Crystal & Space group & Case & Theory & Remark & Result \\
\hline
orthorhombic barium lutetium silver selenide BaLuAgSe$_{3}$ & Cmcm & - & r2SCAN+rVV10 & - & V/N 26.0 A^3/atom \\
tetragonal cerium zirconium oxide Ce$_{3}$ZrO$_{8}$ & P4/mmm & (102) facet & r2SCAN & - & E$_{vac}$ − E$_{VBM}$ 6.49 eV \\
cubic lutetium indium oxide Lu$_{3}$In$_{5}$O$_{12}$ & Ia-3d & (100) facet & r2SCAN & may be polar & surface energy γ 1.55 J m-2 \\
rhombohedral radium lutetium oxide Ra$_{3}$Lu$_{4}$O$_{9}$ & R-3 & - & r2SCAN & - & lattice contribution to the thermal conductivity along a at 300 K (Boltzmann transport, r2SCAN functional) 1.75 W/(m K); lattice thermal cond. κ$_{latt}$ ∥ b (T = 300 K, r2SCAN, Boltzmann eq.) 1.75 W/(m K); r2SCAN BTE lattice thermal conductivity along c at 300 K 1.97 W/(m K); Λ$_{50}$ at 300 K (phonon BTE, r2SCAN) 9.8 nm; r2SCAN-BTE orientationally averaged lattice thermal conductivity at 300 K in the isotopically pure limit 1.83 W/(m K); fractional four-phonon contribution to the inverse lifetime of heat-carrying phonons at 300 K from Boltzmann transport theory at the r2SCAN level 12.8 % \\
trigonal magnesium indium telluride Mg$_{2}$In$_{2}$Te$_{5}$ & P-3m1 & - & HSE06 & - & calculated band gap 1.12 eV \\
DyFe₂Al & P3̄m1, no. 164 & - & r2SCAN+DMFT at 600 K with a fixed double counting & 4f levels left out & daylight transmittance of a 10 nm film of the metal from dynamical mean-field theory 24 %; band gap in the paramagnetic state (DMFT optics) 0.0 eV; DMFT optical spectral weight below 0.5 eV relative to band theory 93 %; optical absorption coefficient α at λ = 5000 nm (DMFT) 25.0 per μm; DMFT-calculated reflectivity R at λ = 5000 nm 82 %; DMFT solar absorptance of a flat surface 38.5 % \\
tetragonal calcium selenide CaSe$_{2}$ & I4/mcm & - & r2SCAN & - & calculated smallest direct band-gap energy E$_{g}$,dir 1.97 eV \\
Ba3Lu4O9 & R3 & - & G0W0@r2SCAN & - & calculated minimum direct G0W0 band gap without excitonic effects 5.54 eV \\
monoclinic As$_{2}$TeSe$_{2}$ & C2/m & - & AMSET without the carriers' screening of phonons (r2SCAN's bands fitted to HSE06's, with spin-orbit coupling) & - & relative contribution of polar optical phonons to hole scattering in the pure crystal at 600 K 92 %; best-to-worst-axis S²σ ratio at 600 K from AMSET, at the hole concentration that maximises the best-axis S²σ 2.1; maximum p-type power factor along the best axis at 600 K from AMSET 12.8 μW/(cm K²); σ (p = 10¹⁹ cm⁻³, 600 K, AMSET) 15 S/cm; μ$_{h}$ (p = 10¹⁹ cm⁻³, 600 K, AMSET) 9 cm²/Vs \\
Sc12Ni6In & Im-3 & (111) surface & r2SCAN & - & surface energy γ 1.39 J m-2 \\
monoclinic magnesium manganese niobium oxide Mg$_{2}$MnNb$_{2}$O$_{8}$ & C2/c & - & r2SCAN+U & without scattering by spins & lattice thermal conductivity along the a axis at 300 K from the Boltzmann transport equation with r2SCAN+U 4.10 W/(m K); lattice thermal conductivity along the b axis at 300 K (BTE, r2SCAN+U) 4.31 W/(m K); lattice thermal conductivity along the c axis at 300 K (BTE, r2SCAN+U) 6.09 W/(m K); phonon thermal conductivity κ$_{ph}$ in the direction where it is highest, from the Boltzmann equation with r2SCAN+U at 300 K 6.16 W/(m K); average lattice thermal conductivity of the isotopically pure crystal at 300 K (BTE, r2SCAN+U) 4.84 W/(m K) \\
pyrite-type ZnSe$_{2}$ & - & - & G0W0@r2SCAN & - & calculated smallest vertical QP gap minus fundamental QP gap (G₀W₀ without e–h interaction) 0.31 eV \\
NaScGe2O6 & C2/c & - & r2SCAN & with a line 83% as strong at 790 cm⁻¹ & strongest IR peak position (770–1250 cm⁻¹) 830 cm⁻¹ \\
tetragonal intermetallic Zr$_{4}$Cu$_{2}$In$_{5}$ & I4/mmm & - & r2SCAN & - & density 7.93 g/cm^3; energy relative to the most stable decomposition products 128 meV/atom; cohesive energy (E$_{coh}$) 4.11 eV per atom; DOS at E$_{F}$ 0.60 per eV per atom \\
ZnBe2Te3 & Cc & - & r2SCAN & - & density 5.27 g/cm^3; energy relative to the most stable decomposition products 10 meV/atom; cohesive energy (E$_{coh}$) 3.14 eV per atom \\
monoclinic ordered Mg$_{0.8}$Zn$_{0.2}$Se & P2$_{1}$ & - & r2SCAN+rVV10 & - & net spin moment 0.00 Bohr magnetons per atom \\